First-principles data

formula & symmetry & system & functional & remark & result \\
\hline
amorphous In-Zn-O with In:Zn = 1:2 & - & Zn atom (bonded to 4 O; 2.97 Å from the defect) at interstitial H (charge -1; as H on metal; nearest metals Zn at 1.8 Å, In at 2.0 Å, Zn at 2.8 Å, Zn at 3.0 Å and In at 3.0 Å) & LAK on r²SCAN geometries & such values missed their lab check; a learned potential made the glass; usually not the lowest form at this charge & ⁶⁷Zn quadrupole coupling constant (C_Q) 46.2 MHz \\
monoclinic HfO2 & P2_1/c & W in an interstitial position, total magnetization (μB): 0 for q = 0, 1 for q = -1 & r²SCAN & the spin is unsure; a lower electronic state was found; the host also self-traps holes; from an extrapolated curve; such barriers missed their lab check, and real ones can be far lower & non-radiative hole-capture barrier by Marcus theory, starting from charge state -1 1.86 eV \\
charge-compensated Sc-doped tetragonal ZrO2 (P42/nmc) with Sc on 12.5% of cation sites and vacancies on 3.12% of O sites & - & epitaxial constraint: polar phase (111), biaxial strain +2%, orientation of lowest energy for this phase, 1 SQS, Zr28Sc4O62 & r²SCAN & the same calculation in r2SCAN+rVV10 missed its lab check; the tetragonal cell is distorted, and is tetragonal only on average & relative phase energy with the monoclinic film taken as zero -21.6 meV per formula unit \\
Mn_Si substitutional defect at the Σ5 (310)[001] symmetric tilt GB in CoSi2 (fluorite) & - & Γ = 1/0.89 atoms/nm² & r²SCAN & not checked against measurements; the fracture surfaces are metastable; the host has moments that may be an artifact & effect of solute on work of separation, per solute atom, Rice-Wang (positive = cohesion-enhancing, negative = embrittling), ground-state solute site on either fracture surface -0.67 eV; work of separation with solute minus that without, per area (solute at the most stable site of either fracture surface) -0.12 J/m²; fracture-surface segregation energy, lowest over the sites of both surfaces, relative to substitutional solute in bulk CoSi2 (negative = attractive) -1.66 eV \\
MoSi2 & I4/mmm & stoichiometric compound & PBEsol + transition-state theory with r²SCAN vibrations & the same calculation in r2SCAN missed its lab check on diffusion in compounds; a lower path may exist; may not be converged with the cell's size & activation energy for net-transport (non-tracer) diffusion of whole formula units along the c axis at 300 °C 8.45 eV; base-10 logarithm of the formula-unit diffusion coefficient for net, non-tracer transport parallel to c, in cm²/s, at 100 °C -111.3; base-10 logarithm of the formula-unit diffusion coefficient for net, non-tracer transport parallel to c, in cm²/s, at 300 °C -71.5; base-10 logarithm of the formula-unit diffusion coefficient for net, non-tracer transport parallel to c, in cm²/s, at 400 °C -60.5 \\
amorphous Ga2O3 (a-Ga2O3) & - & O atom (neighbours Ga at 1.89 Å (which has 4 O), Ga at 1.93 Å (4 O), Ga at 1.98 Å (4 O); 2.02 Å from the defect) at an O vacancy (charge +2; the missing O was bonded to 3 Ga; nearest metals Ga at 2.3 Å, Ga at 2.3 Å, Ga at 2.5 Å, Ga at 3.1 Å and Ga at 3.1 Å), broadening width 1 eV, energies corrected to reproduce the experimental peak in ZnO & LAK with a full core hole on r²SCAN geometries & such values missed their lab check; a learned potential made the glass & O K-edge onset energy (σ = 0.25 Mb) 532.70 eV; spectral centroid E_c of the oxygen K-edge absorption in the range 528 to 548 eV 538.42 eV; O K-edge NEXAFS peak position (1st of 3) 534.0 eV; O K-edge photoabsorption peak location (no. 2 of 3) 537.4 eV; E_peak (O K-edge absorption, peak 3 of 3) 542.8 eV \\
reaction Al(CH3CH(CH2)CH3)2(Me-amd)* → Al(CH3CH(CH2)CH3)(Me-amd)* + CH3CH(CH2)CH3* on Al/Cu-terminated η2-CuAl(001) (axes b < c < a) & - & Me-amd: N,N'-dimethylacetamidinate & rev-vdW-DF2 & - & Al-C bond length in the transition state (breaking bond) 2.50 Å; transition-state imaginary-mode wavenumber with immobile slab atoms, sign dropped 58 cm⁻¹; net Bader charge of the adsorbate at the transition state -0.49 e; zero-point energy contribution to the forward activation barrier 0.00 eV \\
inward F diffusion at Mo(111) & - & F coverage 1.9 atoms/nm², from the most stable surface site to the most stable subsurface site up to 2.15 Å deep & BEEF-vdW + harmonic transition-state theory on rescaled rev-vdW-DF2 geometries and vibrations & not checked against measurements & rate constant at 200 °C expressed as log₁₀(k/s⁻¹) -49.6; rate constant at 300 °C expressed as log₁₀(k/s⁻¹) -38.7; rate constant at 400 °C expressed as log₁₀(k/s⁻¹) -31.1 \\
Ge(111) with a monolayer of H (one on each outermost Ge atom) & - & etch step (*Ge)SiH2F → *GeF + SiH2(g) (SiH2 leaving), simulation cell of 1.25 nm² & r²SCAN+rVV10 & other bonds change too & equilibrium length of the product's new Ge-F bond 1.77 Å \\
Nb migration along the fcc Ir Σ11 (113)[1-10] symmetric tilt GB & - & - & PBEsol & the same calculation in r2SCAN missed its lab check & E_segr vs the solute in its ground-state site in bulk Ir (<0 = bound) -0.11 eV \\
diamond cubic Si & Fd-3m & Bi on Si's site next to a vacancy of Si, charge +1, spin 1, about Cs symmetry, nucleus: Si with 3 Si at 2.34 to 2.37 Å and 1 Bi at 2.77 Å, 4.52 Å from the atom with the most spin & r²SCAN on HSE06 geometries & the ground state is unsure & Voronoi spin population of the atom 0.030 electrons \\
a bilayer of PtSSe (S-Pt-Se from the bottom) on HfS2 sliding from AbC AbC to AbC BcA stacking & - & sites lettered from the bottom, anions in capitals, strained to a common lattice & optB86b-vdW & not checked against measurements; sensitive to the choice of valence shells & interlayer binding energy for AbC AbC stacking 23.06 meV/Å²; sliding barrier relative to AbC AbC stacking 34.40 meV per unit cell; areal energy barrier to sliding, leaving the AbC AbC stacking configuration 3.033 meV/Å²; sliding barrier relative to AbC BcA stacking 6.61 meV per unit cell; peak interlayer shear stress out of AbC AbC stacking 630 MPa \\
N on O's site with added H near the interface of amorphous SiO2 on amorphous InGaZnO4 & - & 6.3 Å into the amorphous InGaZnO4 from interface 2 & r²SCAN & one site in one model; the glass itself may hold the carrier; the passivant doesn't stay bonded at the defect; includes a wider rearrangement of the stack; an unsure charge correction; the same calculation in HSE06 missed its lab check & (+6/+2) charge transition level above the VBM of amorphous InGaZnO4 1.00 eV \\
oxygen vacancy near the a-La2O3/a-SiO2 interface & - & layer: amorphous SiO2, distance from interface 2: 3.3 Å, bonded atoms: 2 Si & HISS & one site in one model; a nearby site is lower; a lower state of another sort isn't counted; the same calculation in HSE06 missed its lab check & (+2/0) charge transition level above the VBM of amorphous La2O3 1.58 eV \\
gaseous As(vinyl)2 & - & name: divinylarsenic & G0W0@ωB97X-D3(BJ)//ωB97X-D3(BJ) & not checked against measurements & electron binding energy of occupied level 7, numbered downward from the highest with degenerate levels taken together 11.4 eV; electron binding energy of occupied level 8, numbered downward from the highest with degenerate levels taken together 11.5 eV; electron binding energy of occupied level 9, numbered downward from the highest with degenerate levels taken together 13.9 eV; electron binding energy of occupied level 10, numbered downward from the highest with degenerate levels taken together 14.2 eV; electron binding energy of occupied level 11, numbered downward from the highest with degenerate levels taken together 15.5 eV; electron binding energy of occupied level 12, numbered downward from the highest with degenerate levels taken together 16.0 eV \\
m-ZrO2 & - & Mg–vacancy defect pair (Mg_Zr–v_O), charge -2, on the O site with 4 Zr at 2.15 to 2.27 Å, atom: Mg with 6 O at 2.02 to 2.43 Å, part of the defect & r²SCAN ΔSCF & such values missed their lab check, which had only other elements; the frozen core may make Mg's shifts 10 to 20% too large & Mg 2p core-level shift with respect to Mg_Zr in the -2 charge state -0.17 eV; initial-state term of ΔE_B(Mg 2p) (reference: Mg on the Zr site, defect charge -2) 0.02 eV; final-state contribution to the Mg 2p core-level shift relative to Mg on the Zr site in charge state -2 -0.19 eV \\
reaction Al(iPr-amd)(CH3)2* → Al(CH3)2* + iPr-amd* on Al-terminated NiAl(100) & - & iPr-amd: N,N'-diisopropylacetamidinate & rev-vdW-DF2 & this method missed its lab check & forward activation barrier from the adsorbed reactant 0.61 eV; transition-state energy referenced to the vapor-phase reactant -1.64 eV \\
tetragonal SrTiO3 & I4/mcm & Al on Ti's site next to F on O's site, charge 0, on the O site with 2 Ti at 1.96 Å and 4 Sr at 2.76 Å & r²SCAN & - & average Bader charge of 4 O atoms 2.1 Å from the defect center -1.42 e; net Bader charge of one oxygen atom located 2.8 Å from the centre of the defect -1.43 e; average Bader charge of 4 Sr atoms 3.0 Å from the defect center 1.63 e; net Bader charge of one titanium atom located 3.2 Å from the centre of the defect 2.26 e; average Bader charge of 3 O atoms 3.5 Å from the defect center -1.31 e; net Bader charge of one oxygen atom located 3.6 Å from the centre of the defect -1.31 e \\
hydroxylated α-Al2O3(0001), with 15.3 bridging OH per nm² & - & band of the O-H stretch of hydrogen-bonded OH bonded to two Al (the lower in wavenumber of 2 such; one mode per cell) at the reacting site after the step O-H* + (O)2MoF4* → (O)3MoF3* + HF (earlier: MoF6 binds at O-H and loses F as HF, then the grafted group loses F as HF to another O-H), 1.4 nm² cell & r²SCAN+rVV10 & the product may have lower forms & average interatomic distance in the bonds that stretch 0.972 Å; Cartesian spring constant between the bonded atoms along the internuclear axis 43.6 eV/Å²; H···F H-bond distance 1.72 Å \\
amorphous In-Ga-Zn-O (In:Ga:Zn = 1:2:1) & - & In atom (bonded to 5 O at 2.04 to 2.19 Å), defect-free, melt-quenched sample 8 & r²SCAN with semicore states & such values missed their lab check, which had only other elements; a learned potential made the glass & ¹¹⁵In quadrupolar coupling constant C_Q 326 MHz \\
4H-SiC & - & substitutional Sc impurity at the Si site next to a substitutional vanadium impurity at the Si site, both on k sites of Si, spin moment 1 μB in charge state -1 and 2 μB in charge state -2 & HISS & the pair isn't bound at some charges; such values missed their lab check & relaxation energy in charge state -1, from the equilibrium geometry of charge state -2 0.48 eV; dimensionless Huang–Rhys coupling constant S for the defect relaxing in charge state -1 from its charge -2 geometry 5.7; ħΩ (charge -1, -1/-2 configuration coordinate) 78 meV; relaxation energy in charge state -2, from the equilibrium geometry of charge state -1 0.47 eV; dimensionless Huang–Rhys coupling constant S for the defect relaxing in charge state -2 from its charge -1 geometry 5.9; ħΩ (charge -2, -1/-2 configuration coordinate) 74 meV \\
isolated S adatom on the clean, Ti-terminated TiN(111) surface & - & - & transition-state theory on rev-vdW-DF2 & the same calculation in r2SCAN+rVV10 missed its lab check on barriers; the program warned about an electronic state & surface-diffusion hop rate per path, lowest-barrier direction, 25 °C 3.4e+09 s⁻¹; surface-diffusion hop rate per path, lowest-barrier direction, 100 °C 1.3e+10 s⁻¹; surface-diffusion hop rate per path, lowest-barrier direction, 250 °C 5.6e+10 s⁻¹ \\
amorphous Ga-Zn-O with Ga:Zn = 1:5 & - & O atom (bonded to 1 Ga and 2 Zn; 2.95 Å from the defect) at an O vacancy holding one H (charge +1; as H on metal; the missing O was bonded to 1 Ga and 3 Zn; nearest metals Ga at 1.8 Å, Zn at 2.1 Å, Zn at 2.6 Å, Zn at 2.8 Å and Ga at 3.2 Å) & HSE06 on r²SCAN geometries & such values missed their lab check; a learned potential made the glass & ¹⁷O C_Q 5.28 MHz \\
beta-Si3N4 & P63/m & Tc on Si's site, charge -2, spin 1/2, about C1 symmetry, nucleus: Si with 4 N at 1.65 to 1.78 Å, 2.6 Å from the atom with the most spin & PBEsol on HSE06 geometries & - & Voronoi spin population of the atom -0.003 electrons \\